compound & case & theory & remark & surface distortion energy [eV] & deformation energy of the adsorbate [eV] & ΔE_int of the deformed adsorbate and slab [eV] & non-local dispersion part of the adsorption energy [eV] & zero-point energy change upon adsorption (ΔZPE) [eV] & highest normal-mode wavenumber of the adsorbate in the harmonic approximation [cm⁻¹] \\
\hline
NH2 adsorbed on amorphous SiO2 with 4.1 F per nm² & coverage 0.69 per nm², intact & r2SCAN+rVV10 & one small patch, and a learned potential made the glass; the surface is metastable, as it has a lower form & 0.98 & 0.07 & -1.48 & -0.10 & 0.14 & 3576 \\